hydroxylated α-Al2O3(0001) (15.3 bridging OH/nm²), surface O atom (bonded to H and Al, and to Nb of the adsorbate; donating an H bond to O; 0.8 Å above the adsorbate-free surface's top heavy atom) beside intact adsorbed NbCl5, areal coverage of 0.73 per square nanometer by HSE06 ΔSCF on r²SCAN+rVV10 geometries (remark: its lab check passed, but had no case like this; a bond of the surface opens) => O 1s BE (vs. E_vac of the adsorbate-free surface, one-point calibration to experiment) 535.72 eV, ΔE_B(O 1s) relative to the substrate line 1.56 eV
amorphous InGaZnO_x (In/Ga/Zn molar ratio 2/1/2), O atom (bonded to 2 In and 2 Ga; 2.78 Å from the defect) at interstitial H (charge -1; as H on metal; nearest metals Zn at 1.6 Å, In at 2.1 Å, In at 2.6 Å, In at 3.0 Å and In at 3.4 Å) by HSE06 on r²SCAN geometries (remark: such values missed their lab check; a learned potential made the glass; usually not the lowest form at this charge) => oxygen-17 quadrupolar coupling C_Q 2.07 MHz
amorphous InGaZnO_x (In/Ga/Zn molar ratio 2/3/1), O atom (neighbours Zn at 1.97 Å (which has 4 O), Zn at 2.05 Å (6 O), In at 2.08 Å (6 O), In at 2.09 Å (5 O)), undefected host, quenched structure no. 1, broadening width 1 eV, energies corrected to reproduce the experimental peak in ZnO by LAK with a full core hole on r²SCAN geometries (remark: such values missed their lab check; a learned potential made the glass) => onset energy of the oxygen K-edge NEXAFS spectrum at the 0.25 Mb level 531.99 eV, centre of gravity of the oxygen K-edge X-ray absorption spectrum over 528–548 eV 538.67 eV, position of the 1st of 3 absorption peaks at the O K edge 536.3 eV, hν at the 2nd of 3 O K-edge absorption maxima 538.9 eV, energy of the 3rd of 3 peaks in the O K-edge XAS spectrum 546.4 eV
an O vacancy with added NH near the interface of amorphous HfO2 on monolayer WS2, 1.1 Å into the amorphous HfO2 from interface 1 by HSE06+D3(BJ) (remark: one site in one model; the passivant doesn't stay bonded at the defect; this method missed its lab check) => E_t − E_V (+2/0, ML WS2) 0.89 eV